Se3Sn4Te [R-3m], -0.75% (0001) biaxial strain by r2SCAN meta-GGA (remark: without LO-TO splitting) -> highest optical phonon frequency at Γ 156 cm⁻¹
BaLu2S4 [Fd-3m] by RS-DDH -> calculated electronic band gap 3.90 eV